HgC12N6H8Cl2 (P-1) by r²SCAN+rVV10 => electron effective mass for density of states calculations 5.3 m₀, electron effective density of states (Nc) at 300 K 3e+20 cm^-3, gap to the next-higher conduction band 0.40 eV, hole mass 2.1 m₀, density of states effective mass of holes 3.9 m₀, NV (300 K) 1.9e+20 cm^-3
ordered Ba1.5Sr0.5CaWO6 (P1) by r²SCAN => electron effective mass for density of states calculations 1.6 m₀, electron effective density of states (Nc) at 300 K 5.1e+19 cm^-3, gap to the next-higher conduction band 0.42 eV, hole mass 4.5 m₀, density of states effective mass of holes 10 m₀, NV (300 K) 8e+20 cm^-3
B2CaMoO6 (C2/c) by r²SCAN+U => electron effective mass for density of states calculations 9.4 m₀, electron effective density of states (Nc) at 300 K 7.2e+20 cm^-3, gap to the next-higher conduction band in the same spin channel 1.13 eV, hole mass 9.8 m₀, density of states effective mass of holes 14 m₀, NV (300 K) 1.2e+21 cm^-3
CuSeO4·H2O (P-1) by r²SCAN => electron effective mass for density of states calculations 23 m₀, electron effective density of states (Nc) at 300 K 2.7e+21 cm^-3, gap to the next-higher conduction band in the same spin channel 0.03 eV, hole mass 9.5 m₀, density of states effective mass of holes 7.3 m₀, NV (300 K) 5e+20 cm^-3
La4O7Se3Si2 (I41/amd) by r²SCAN => electron effective mass for density of states calculations 6.6 m₀, electron effective density of states (Nc) at 300 K 4.3e+20 cm^-3, gap to the next-higher conduction band 0.00 eV, hole mass 1.5 m₀, density of states effective mass of holes 1.3 m₀, NV (300 K) 3.8e+19 cm^-3
Cs2O7Pb2Ti2 (P-3m1) by r²SCAN => electron effective mass for density of states calculations 1.3 m₀, electron effective density of states (Nc) at 300 K 3.7e+19 cm^-3, gap to the next-higher conduction band 0.51 eV, hole mass 3.1 m₀, density of states effective mass of holes 2.4 m₀, NV (300 K) 9.4e+19 cm^-3
Br6InRbTl2 (R-3) by r²SCAN+rVV10 => electron effective mass for density of states calculations 5.0 m₀, electron effective density of states (Nc) at 300 K 2.8e+20 cm^-3, gap to the next-higher conduction band 0.96 eV, hole mass 1.9 m₀, density of states effective mass of holes 2.2 m₀, NV (300 K) 8e+19 cm^-3
BaF9Ni2Rb3 (P-3m1) by r²SCAN+U => electron effective mass for density of states calculations 13 m₀, electron effective density of states (Nc) at 300 K 1.2e+21 cm^-3, gap to the next-higher conduction band in the same spin channel 0.05 eV, density of states effective mass of holes 44 m₀, NV (300 K) 7.3e+21 cm^-3, E(VB) − E(VB−1) in the spin channel of the valence-band maximum 0.00 eV
AsCaO3 (P-1) by r²SCAN => electron effective mass for density of states calculations 3.7 m₀, electron effective density of states (Nc) at 300 K 1.8e+20 cm^-3, gap to the next-higher conduction band 0.27 eV, hole mass 4.5 m₀, density of states effective mass of holes 7.1 m₀, NV (300 K) 4.7e+20 cm^-3
cerium oxychloride (CeOCl) (P4/nmm) by r²SCAN+U => electron effective mass for density of states calculations 1.0 m₀, electron effective density of states (Nc) at 300 K 2.5e+19 cm^-3, gap to the next-higher conduction band in the same spin channel 0.19 eV, separation between the spin-up and spin-down conduction band minima 0.48 eV, hole mass 12 m₀, density of states effective mass of holes 7.3 m₀
H5NdOs (Cmcm) by r²SCAN => electron effective mass for density of states calculations 3.1 m₀, electron effective density of states (Nc) at 300 K 1.4e+20 cm^-3, gap to the next-higher conduction band 0.58 eV, hole mass 1.4 m₀, density of states effective mass of holes 5.0 m₀, NV (300 K) 2.8e+20 cm^-3
Ba4Mn3CmO12 (C2/m) by r²SCAN+U => electron effective mass for density of states calculations 15 m₀, electron effective density of states (Nc) at 300 K 1.5e+21 cm^-3, gap to the next-higher conduction band in the same spin channel 1.65 eV, hole mass 4.3 m₀, density of states effective mass of holes 4.2 m₀, NV (300 K) 2.1e+20 cm^-3
Cl6DyPbTl (P-31c) by r²SCAN+rVV10 => electron effective mass for density of states calculations 1.6 m₀, electron effective density of states (Nc) at 300 K 5.3e+19 cm^-3, gap to the next-higher conduction band 0.00 eV, hole mass 1.4 m₀, density of states effective mass of holes 1.4 m₀, NV (300 K) 3.9e+19 cm^-3
Hf5O12Rb4 (P-3m1) by r²SCAN => electron effective mass for density of states calculations 1.3 m₀, electron effective density of states (Nc) at 300 K 3.8e+19 cm^-3, gap to the next-higher conduction band 0.38 eV, hole mass 2.4 m₀, density of states effective mass of holes 2.9 m₀, NV (300 K) 1.2e+20 cm^-3
LiPaSe4Tl2 (P2/m) by r²SCAN+rVV10 => electron effective mass for density of states calculations 5.0 m₀, electron effective density of states (Nc) at 300 K 2.8e+20 cm^-3, gap to the next-higher conduction band 0.08 eV, hole mass 0.74 m₀, density of states effective mass of holes 1.0 m₀, NV (300 K) 2.6e+19 cm^-3
NpO6ScZr (P42nm) by r²SCAN => electron effective mass for density of states calculations 3.3 m₀, electron effective density of states (Nc) at 300 K 1.5e+20 cm^-3, gap to the next-higher conduction band in the same spin channel 0.13 eV, separation between the spin-up and spin-down conduction band minima 0.62 eV, hole mass 14 m₀, density of states effective mass of holes 18 m₀
Br6CrCs2Tl (Fm-3m) by r²SCAN+U+rVV10 => electron effective mass for density of states calculations 13 m₀, electron effective density of states (Nc) at 300 K 1.1e+21 cm^-3, gap to the next-higher conduction band in the same spin channel 0.00 eV, hole mass 0.57 m₀, density of states effective mass of holes 1.3 m₀, NV (300 K) 3.7e+19 cm^-3
BiRb6Sb (P-6m2) by r²SCAN+rVV10 => electron effective mass for density of states calculations 0.13 m₀, electron effective density of states (Nc) at 300 K 1.2e+18 cm^-3, gap to the next-higher conduction band 2.04 eV, hole mass 2.8 m₀, density of states effective mass of holes 6.5 m₀, NV (300 K) 4.1e+20 cm^-3
Sr6Co4O13 (C2/m) by r²SCAN+U => electron effective mass for density of states calculations 6.2 m₀, electron effective density of states (Nc) at 300 K 3.9e+20 cm^-3, gap to the next-higher conduction band in the same spin channel 0.29 eV, hole mass 4.4 m₀, density of states effective mass of holes 6.0 m₀, NV (300 K) 3.7e+20 cm^-3
LiZnF3 (R3c) by r²SCAN => electron effective mass for density of states calculations 0.55 m₀, electron effective density of states (Nc) at 300 K 1e+19 cm^-3, gap to the next-higher conduction band 4.60 eV, hole mass 3.0 m₀, density of states effective mass of holes 14 m₀, NV (300 K) 1.4e+21 cm^-3
C17H15NS (P21) by r²SCAN+rVV10 => electron effective mass for density of states calculations 9.1 m₀, electron effective density of states (Nc) at 300 K 6.8e+20 cm^-3, gap to the next-higher conduction band 0.00 eV, hole mass 3.4 m₀, density of states effective mass of holes 4.2 m₀, NV (300 K) 2.1e+20 cm^-3
CsScTe2 (R-3m) by r²SCAN+rVV10 => electron effective mass for density of states calculations 1.5 m₀, electron effective density of states (Nc) at 300 K 4.8e+19 cm^-3, gap to the next-higher conduction band 1.11 eV, hole mass 0.45 m₀, density of states effective mass of holes 0.99 m₀, NV (300 K) 2.5e+19 cm^-3
NiO6WZn2 (P21/c) by r²SCAN+U => electron effective mass for density of states calculations 2.0 m₀, electron effective density of states (Nc) at 300 K 7.2e+19 cm^-3, gap to the next-higher conduction band in the same spin channel 0.00 eV, hole mass 3.7 m₀, density of states effective mass of holes 5.9 m₀, NV (300 K) 3.6e+20 cm^-3
AcGaO3 (Pm-3m) by r²SCAN => electron effective mass for density of states calculations 0.28 m₀, electron effective density of states (Nc) at 300 K 3.7e+18 cm^-3, gap to the next-higher conduction band 0.65 eV, hole mass 1.3 m₀, density of states effective mass of holes 13 m₀, NV (300 K) 1.2e+21 cm^-3